Simulation summary

HSE06+D3 gives LaBiO₂Br₂ in P4mm, no. 99 a threshold energy for strong absorption (10 per micrometer) of 4.675 eV, a reflectance at 589 nm of 15.06 %, a n at 589 nm of 2.269, an extinction coefficient k at 589 nm of 0.000, a n at 193 nm of 2.727 and an extinction coefficient k at 193 nm of 1.278.
mBEEF gives Ni_{As}⁰ in NiZnAs in F4̄3m, no. 216 (vs. pure elements, 24 atoms/cell) (remark: doubtful: it includes the strain energy of another functional's geometry) an E_form of 1.78 eV.
hybrid DFT (HSE06) predicts that CdHg₃Se₂S₂ in Cmm2, no. 35 (remark: doubtful: it includes the strain energy of another functional's geometry) has an E_mix (ref. CdHg₃Se₄ and CdHg₃S₄, both P4̄3m) of 5.620 meV/atom.
MS-B86bl predicts that the (10-11) surface of Ta3C2 in R-3c (4.5 Å film) (remark: doubtful: it includes the strain energy of another functional's geometry) has a specific surface energy of 3.18 J m⁻².
OFR2 predicts that RhAl₃ in P6₃/mmc, no. 194 has a cell volume per atom of 15.1 Å³/atom.
DFT (r2SCAN) gives Co₇ReFe₈ in Cmmm, no. 65 (middle pair) a minimum Re–Re separation of 4.060 Å.
DFT-PBEsol gives V_{Mn}⁰ (11-fold site) in Mn₇P₄ in P6̄m2, no. 187 (33-site supercell, μ_P at the P-rich limit) an E_form of 1.03 eV.
r2SCAN+D3(BJ)-ATM predicts that the (100) face of Zr₆MoRh in I4/mmm, no. 139 (slab thickness = 9.3 Å) has a DOS within ~0.2 eV of EF of 1.089 states/eV per atom.
PET-MAD-S 1.6 (machine-learned potential) predicts that the (110) face of NaTl₂AlF₆ in Fm3̄m, no. 225 (slab thickness = 8.8 Å) has a specific surface energy of 0.43 J m⁻².
DFT-PBEsol gives Sr₂Zn₆Ga₃ in P6̄2m, no. 189 (remark: without LO-TO splitting) a top zone-centre optical mode of 212 cm^-1.
DFT (r2SCAN) gives V_{As}⁰ in Al₆P₄AsSb in Pm, no. 6 (48 atoms per supercell) a calculated max. energy gap near EF of 0.234 eV and a calculated electronic gap between occupied and empty levels of 0.234 eV.
hybrid DFT (HSE06) gives Sr2CaCu2 in P4/mbm a DOS within ~0.4 eV of EF of 0.533 states/eV per atom.
hybrid DFT (HSE06) predicts that the (110) surface of Ta2MnFe in P4/mmm (8.6 Å film) has a DOS within ~0.2 eV of EF of 0.479 states/eV per atom, a spin polarization near the Fermi level of 4.57 % and a largest on-site spin moment of 3.706 μ_B.
DFT (r2SCAN) gives Ag_{In} in Y₃Rh₃In₂ in P6₃/mcm, no. 193 (1/8 substitution) a lattice constant a of 8.178 Å, a c-axis lattice parameter of 5.836 Å, a ⟨dNN⟩ (dopant site, 8-fold coordination) of 2.921 Å and a relative change in volume per atom of -0.388 %.
rVV10 gives a 2D sheet of CuAsO₂ in P1̄, no. 2 (1L nanosheet) an average nearest-neighbor distance of 1.847 Å, a vertical height h between the lowest and highest atoms of 1.555 Å, a lattice constant a of 5.306 Å and a length of lattice vector b of 6.083 Å.
hybrid DFT (HSE06) gives Ta₅W₃ in P4/mmm, no. 123 a calculated electronic band gap of 0.00 eV.